hydroxylated α-Al2O3(1-102) (4.1 terminal OH/nm², 4.1 bridging OH/nm²), C atom (bonded to H, N and C; one of 2 alike) of intact adsorbed pyridine, θ = 0.82 nm⁻²
functional: PBEsol ΔSCF on r²SCAN+rVV10 geometries
remark: not checked against measurements
core-level C 1s binding-energy shift (relative to C bonded to H, N and C in gaseous pyridine): -0.72 eV

bare W(110), C atom (in CH3N; bonded to 3 H and N) of the adsorbed product of the step NMe2* → NMe* + CH3* (earlier: NMe2 is adsorbed alone), coverage 0.88 per nm²
functional: RPBE ΔSCF on r²SCAN+rVV10 geometries
remark: not checked against measurements; the product may have lower forms
core-level C 1s binding-energy shift (relative to C bonded to 3 H and N in gaseous HNMe2, after adding the adsorbate-free surface's work function): -1.43 eV

hydroxylated monoclinic ZrO2(-111), with 4.5 bridging OH per nm², C atom (in C7H11NZr; bonded to 3 H and N; one of 2 alike) of the adsorbed product of the step O-H* + O-Zr(C5H5)(NMe2)2* → (O)2Zr(C5H5)(NMe2)* + HNMe2 (earlier: ZrCp(NMe2)3 binds at O-H and loses NMe2 as HNMe2), coverage 0.75 per nm²
functional: PBEsol ΔSCF on r²SCAN+rVV10 geometries
remark: not checked against measurements; the product may have lower forms
core-level C 1s binding-energy shift (relative to C bonded to 3 H and N in gaseous ZrCp(NMe2)3): -0.92 eV

adsorbate-free Pd(111), C atom (bonded to N and 2 C, and to Pd of the surface) of intact adsorbed aniline, θ = 0.95 nm⁻²
functional: PBEsol ΔSCF on r²SCAN+rVV10 geometries
remark: not checked against measurements
core-level C 1s binding-energy shift (relative to C bonded to N and 2 C in gaseous aniline, after adding the adsorbate-free surface's work function): -0.39 eV

pristine hexagonal La2O3(0001), C atom (in C4F3; bonded to C and F, and to O of the surface; C-C 1.34 Å, C-F 1.36 Å, C-surface O 1.26 Å) of reacted hexafluorobutadiene (split into 3 × F (on La) and C4F3 (on La and O)), θ = 0.83 nm⁻²
functional: r²SCAN ΔSCF on r²SCAN+rVV10 geometries
remark: not checked against measurements; other products may be lower; a little less sure, as it converged slowly
core-level C 1s binding-energy shift (relative to C bonded to 2 F and C in gaseous C4F6): -2.27 eV
final-state (screening) part of the C 1s shift (relative to C bonded to 2 F and C in gaseous C4F6): -1.16 eV

hydroxylated m-HfO2(-111) with terminal and bridging OH coverages of 2.3 and 2.3 nm⁻², C atom (in C6H17HfN2; bonded to 3 H and N; one of 2 alike) of the adsorbed product of the step O-Hf(NEtMe)3* → O-HfH(NEtMe)2* + MeN=CHMe (earlier: Hf(NEtMe)4 binds at O-H and loses NEtMe as HNEtMe), θ = 0.76 nm⁻²
functional: r²SCAN ΔSCF on r²SCAN+rVV10 geometries
remark: not checked against measurements; the product may have lower forms
core-level C 1s binding-energy shift (relative to C bonded to 3 H and N in gaseous Hf(NEtMe)4, a mean over 4 such atoms): -0.25 eV
initial-state part of the C 1s shift (relative to C bonded to 3 H and N in gaseous Hf(NEtMe)4, a mean over 4 such atoms): 0.44 eV
final-state (screening) part of the C 1s shift (relative to C bonded to 3 H and N in gaseous Hf(NEtMe)4, a mean over 4 such atoms): -0.69 eV

amorphous InGaZnO4 with 6.9 OH per nm², C atom (in C8H20N2OTa; bonded to 2 H, N and C; one of 2 alike) of the adsorbed product of the step O-Ta(NtBu)(NEt2)2* + H2O → O-Ta(NtBu)(NEt2)(OH)* + HNEt2 (earlier: Ta(NtBu)(NEt2)3 binds at O-H and loses NEt2 as HNEt2), coverage 0.86 per nm²
functional: HSE06 ΔSCF on r²SCAN+rVV10 geometries
remark: not checked against measurements; one small patch, and a learned potential made the glass; the surface is metastable, as it has a lower form; the product may have lower forms
core-level C 1s binding-energy shift (relative to C bonded to 2 H, N and C in gaseous Ta(NtBu)(NEt2)3, a mean over 6 such atoms): -1.12 eV

diamond(111), with one H on each top C atom, C atom (in C6H18HfN3; bonded to 3 H and N; one of 6 alike) of the adsorbed product of the step C-H* + Hf(NMe2)4 → C-Hf(NMe2)3* + HNMe2, coverage 1.14 per nm²
functional: PBEsol ΔSCF on r²SCAN+rVV10 geometries
remark: not checked against measurements; the product may have lower forms
core-level C 1s binding-energy shift (relative to C bonded to 3 H and N in gaseous Hf(NMe2)4, a mean over 8 such atoms): -0.61 eV

nitrided SiO2 on 4H-SiC(11-20), added C atom (bonded to 1 O at 1.41 Å, 2 N at 1.53 to 1.55 Å and 1 C at 1.58 Å; 0.9 Å into the 4H-SiC from the interface) at C on Si's site (charge 0; 0.9 Å into the 4H-SiC from the interface) in a stack
functional: PBEsol ΔSCF on HSE06 geometries
remark: atoms' shifts narrowly missed their lab check; one small model of the interface
core-level C 1s binding-energy shift (relative to the mean line inside the 4H-SiC without the defect): 5.75 eV
initial-state part of the C 1s shift (relative to the mean line inside the 4H-SiC without the defect): 5.12 eV
final-state (screening) part of the C 1s shift (relative to the mean line inside the 4H-SiC without the defect): 0.63 eV

bare MgO(100), C atom (in a molecule with no bond to the surface; bonded to 3 C and Ru; one of 2 alike) of intact adsorbed Ru(EtCp)2, coverage 0.71 per nm²
functional: r²SCAN ΔSCF on r²SCAN+rVV10 geometries
remark: not checked against measurements
core-level C 1s binding-energy shift (relative to C bonded to 3 C and Ru in gaseous Ru(EtCp)2): -0.65 eV
initial-state part of the C 1s shift (relative to C bonded to 3 C and Ru in gaseous Ru(EtCp)2): 0.05 eV
final-state (screening) part of the C 1s shift (relative to C bonded to 3 C and Ru in gaseous Ru(EtCp)2): -0.70 eV

clean AlN(10-10), C atom (bonded to 2 H and C, and to Al of the surface) of intact adsorbed AlEt3, θ = 1.08 nm⁻²
functional: PBEsol ΔSCF on r²SCAN+rVV10 geometries
remark: not checked against measurements; partly dissociated, with a bond stretched by over 18%; at best metastable, as a reacted form is lower
core-level C 1s binding-energy shift (relative to C bonded to 2 H, C and Al in gaseous AlEt3): -0.15 eV

bare GaAs(110), C atom (bonded to H and 2 C, and to Ga of the surface) of intact adsorbed MgCp2, coverage 0.74 per nm²
functional: PBEsol ΔSCF on r²SCAN+rVV10 geometries
remark: not checked against measurements; partly dissociated, with a bond stretched by over 18%
core-level C 1s binding-energy shift (relative to C bonded to H, 2 C and Mg in gaseous MgCp2): -1.02 eV

bare Cu(100), C atom (bonded to H, 2 C and Hf; one of 5 alike) of intact adsorbed HfCp(NMe2)3, coverage 0.99 per nm²
functional: r²SCAN ΔSCF on r²SCAN+rVV10 geometries
remark: not checked against measurements; the hole is probably overscreened in this small cell; a charge-transfer final state, so the main line may lie higher
core-level C 1s binding-energy shift (relative to C bonded to H, 2 C and Hf in gaseous HfCp(NMe2)3, after adding the adsorbate-free surface's work function): 0.15 eV
final-state (screening) part of the C 1s shift (relative to C bonded to H, 2 C and Hf in gaseous HfCp(NMe2)3, after adding the adsorbate-free surface's work function): -1.64 eV

(111) face of TiN with a full O adlayer, one-third H-capped, occupying the positions of the missing next N layer, C atom (in C2H5Zn; bonded to 3 H and C) of the adsorbed product of the step O-H* + ZnEt2 → O-ZnEt* + C2H6, θ = 1.08 nm⁻²
functional: PBEsol ΔSCF on r²SCAN+rVV10 geometries
remark: not checked against measurements; an idealized termination; the product may have lower forms; the hole is probably overscreened in this small cell
core-level C 1s binding-energy shift (relative to C bonded to 3 H and C in gaseous ZnEt2, after adding the adsorbate-free surface's work function): -1.25 eV

F-terminated Si(100)-(2×1) (one F per dimer atom), C atom (in C9H17HfN2; bonded to H, 2 C and Hf; one of 5 alike) of reacted HfCp(NMe2)3 (split into C9H17FHfN2 (with F from the slab, with no bond to the surface) and C2H6N (on Si)), θ = 0.85 nm⁻²
functional: HSE06 ΔSCF on r²SCAN+rVV10 geometries
remark: not checked against measurements; other products may be lower
core-level C 1s binding-energy shift (relative to C bonded to H, 2 C and Hf in gaseous HfCp(NMe2)3): 0.49 eV

adsorbate-free Pt(111), C atom (bonded to O and 2 C, and to Pt of the surface; C-O 1.34 Å, C-C 1.43 to 1.53 Å, C-surface Pt 2.24 Å) of intact adsorbed hexafluoroacetylacetone (enol), θ = 0.94 nm⁻²
functional: RPBE ΔSCF on r²SCAN+rVV10 geometries
remark: not checked against measurements
core-level C 1s binding-energy shift (relative to C bonded to O and 2 C in gaseous Hhfac, 1.31, 1.36 and 1.52 Å from its heavy neighbours, after adding the adsorbate-free surface's work function): -2.58 eV